Computed values

PBEsol run on polar orthorhombic ZrO2 whose cation sites are 6.25% Al and 3.12% Ce, with 1.56% of the O sites vacant to compensate, 0 GPa, one Zr29Al2CeO63 quasirandom supercell, spatially uniform +P to −P switching, tetragonal pathway (remark: the same calculation in r2SCAN+rVV10 missed its lab check; real films switch at far lower fields) finished: intrinsic coercive field for forward switching, from the steepest slope of the energy path = 7.2 MV/cm, intrinsic coercive field from the maximum slope of the switching path, backward = 7.0 MV/cm
r2SCAN run on polar orthorhombic (Pca21) HfO2 with uncompensated vacancies on 3.12% of the O sites, (111) film at -2% biaxial strain, Hf32O62 cell, uniform polarization reversal with the polar and spacer layers swapping roles (remark: the same calculation in r2SCAN+rVV10 missed its lab check; real films switch at far lower fields) finished: intrinsic coercive field for forward switching, from the steepest slope of the energy path = 14.2 MV/cm, intrinsic coercive field from the maximum slope of the switching path, backward = 10.8 MV/cm
PBEsol run on polar orthorhombic (Pca21) Hf0.5Zr0.5O2 with Ca on 3.12% of the cation sites and compensating vacancies on 1.56% of the O sites, (001) film at +2% biaxial strain, one quasi-random Zr16Hf15CaO63 cell, uniform polarization reversal with the polar and spacer layers swapping roles (remark: the same calculation in r2SCAN+rVV10 missed its lab check; real films switch at far lower fields) finished: intrinsic coercive field for forward switching, from the steepest slope of the energy path = 26.5 MV/cm, intrinsic coercive field from the maximum slope of the switching path, backward = 26.7 MV/cm
PBEsol run on polar orthorhombic Hf0.5Zr0.5O2 (space group 29) with cation-site Ga at 6.25% and compensating O vacancies on 1.56% of the O sublattice, biaxially strained (+1%) (001) film, single Hf15Zr15Ga2O63 SQS, coherent polarization reversal through the tetragonal structure (remark: the same calculation in r2SCAN+rVV10 missed its lab check; the tetragonal structure is distorted; real films switch at far lower fields) finished: intrinsic coercive field for forward switching, from the steepest slope of the energy path = 7.8 MV/cm, intrinsic coercive field from the maximum slope of the switching path, backward = 6.9 MV/cm
LDA run on B-doped wurtzite AlN with B on 20.8% of cation sites, zero stress, single Al38B10N48 SQS, homogeneous polarization switching via the nonpolar h-BN-like phase (remark: the same calculation in r2SCAN+rVV10 missed its lab check; real films switch at far lower fields) finished: intrinsic coercive field for forward switching, from the steepest slope of the energy path = 37.0 MV/cm, intrinsic coercive field from the maximum slope of the switching path, backward = 36.3 MV/cm
r2SCAN run on cerium-doped Hf0.5Zr0.5O2 in the polar Pca2_1 phase, Ce on 9.38% of cation sites, zero stress, single Zr15Hf14Ce3O64 SQS cell, homogeneous polarization switching with polar and spacer layers interchanged (remark: the same calculation in r2SCAN+rVV10 missed its lab check; another path to the same state is lower; real films switch at far lower fields) finished: intrinsic coercive field for forward switching, from the steepest slope of the energy path = 11.4 MV/cm, intrinsic coercive field from the maximum slope of the switching path, backward = 11.4 MV/cm
PBEsol run on polar Pca2₁ orthorhombic ZrO2, (111) film, +1% biaxial strain, homogeneous switching with exchange of the polar and spacer layers (remark: the same calculation in r2SCAN+rVV10 missed its lab check; real films switch at far lower fields) finished: intrinsic coercive field for forward switching, from the steepest slope of the energy path = 10.2 MV/cm, intrinsic coercive field from the maximum slope of the switching path, backward = 10.2 MV/cm
r2SCAN run on polar orthorhombic Hf0.5Zr0.5O2 (space group 29) with cation-site Sr at 3.12% and compensating O vacancies on 1.56% of the O sublattice, zero stress, one Zr16Hf15SrO63 SQS supercell, coherent switching, oxygen moving across the cation planes, Pbcm pathway (remark: the same calculation in r2SCAN+rVV10 missed its lab check; real films switch at far lower fields) finished: intrinsic coercive field for forward switching, from the steepest slope of the energy path = 17.2 MV/cm, intrinsic coercive field from the maximum slope of the switching path, backward = 17.5 MV/cm
LDA run on In-doped wurtzite AlN with In on 16.7% of cation sites, uniform switching path through layered-hexagonal, (0001) film, ε_biax = +3%, one quasirandom Al40In8N48 cell (remark: the same calculation in r2SCAN+rVV10 missed its lab check; real films switch at far lower fields) finished: intrinsic coercive field for forward switching, from the steepest slope of the energy path = 26.7 MV/cm, intrinsic coercive field from the maximum slope of the switching path, backward = 26.5 MV/cm
r2SCAN run on polar orthorhombic Hf0.5Zr0.5O2 (space group 29) with cation-site Al at 6.25% and compensating O vacancies on 1.56% of the O sublattice, biaxially strained (0%) (111) film, single Hf15Zr15Al2O63 SQS, coherent polarization reversal through the tetragonal structure (remark: the same calculation in r2SCAN+rVV10 missed its lab check; the tetragonal structure is distorted; real films switch at far lower fields) finished: intrinsic coercive field for forward switching, from the steepest slope of the energy path = 8.9 MV/cm, intrinsic coercive field from the maximum slope of the switching path, backward = 6.5 MV/cm
r2SCAN run on polar orthorhombic (Pca21) ZrO2 with uncompensated vacancies on 4.69% of the O sites, stress-free, Zr32O61 cell, uniform polarization reversal with oxygen crossing the cation planes, through Pbcm (remark: the same calculation in r2SCAN+rVV10 missed its lab check; real films switch at far lower fields) finished: intrinsic coercive field for forward switching, from the steepest slope of the energy path = 12.8 MV/cm, intrinsic coercive field from the maximum slope of the switching path, backward = 12.5 MV/cm
r2SCAN run on HfO2:Si (polar orthorhombic, Pca2_1) with Si on 6.25% of cation sites and 1.56% of O sites vacant, the vacancies uncompensated, zero stress, single Hf30Si2O63 SQS cell, homogeneous polarization switching with polar and spacer layers interchanged (remark: the same calculation in r2SCAN+rVV10 missed its lab check; another path to the same state is lower; real films switch at far lower fields) finished: intrinsic coercive field for forward switching, from the steepest slope of the energy path = 9.6 MV/cm, intrinsic coercive field from the maximum slope of the switching path, backward = 5.8 MV/cm
r2SCAN+rVV10 run on polar orthorhombic Hf0.5Zr0.5O2 (space group Pca2_1) with 3.12% of the cations replaced by Lu and 3.12% by Ta, zero stress, one Hf15Zr15LuTaO64 SQS supercell, coherent switching, oxygen moving across the cation planes, Pbcm pathway (remark: this method missed its lab check; real films switch at far lower fields) finished: intrinsic coercive field for forward switching, from the steepest slope of the energy path = 16.0 MV/cm, intrinsic coercive field from the maximum slope of the switching path, backward = 16.1 MV/cm
LDA run on polar orthorhombic Hf0.5Zr0.5O2 (space group 29) with cation-site Mg at 6.25% and compensating O vacancies on 3.12% of the O sublattice, zero stress, single Hf15Zr15Mg2O62 SQS cell, homogeneous polarization switching with polar and spacer layers interchanged (remark: the same calculation in r2SCAN+rVV10 missed its lab check; real films switch at far lower fields) finished: intrinsic coercive field for forward switching, from the steepest slope of the energy path = 9.6 MV/cm, intrinsic coercive field from the maximum slope of the switching path, backward = 4.2 MV/cm
r2SCAN+rVV10 run on polar orthorhombic (Pca21) HfO2 with Al on 6.25% of the cation sites, Ce on 3.12% of the cation sites and compensating vacancies on 1.56% of the O sites, stress-free, one quasi-random Hf29Al2CeO63 cell, uniform polarization reversal with the polar and spacer layers swapping roles (remark: this method missed its lab check; another path to the same state is lower; real films switch at far lower fields) finished: intrinsic coercive field for forward switching, from the steepest slope of the energy path = 15.8 MV/cm, intrinsic coercive field from the maximum slope of the switching path, backward = 10.6 MV/cm
r2SCAN run on polar orthorhombic Hf0.5Zr0.5O2 whose cation sites are 6.25% Gd and 3.12% Ge, with 1.56% of the O sites vacant to compensate, zero stress, one Zr15Hf14Gd2GeO63 SQS supercell, coherent switching, oxygen moving across the cation planes, Pbcm pathway (remark: the same calculation in r2SCAN+rVV10 missed its lab check; real films switch at far lower fields) finished: intrinsic coercive field for forward switching, from the steepest slope of the energy path = 17.8 MV/cm, intrinsic coercive field from the maximum slope of the switching path, backward = 23.6 MV/cm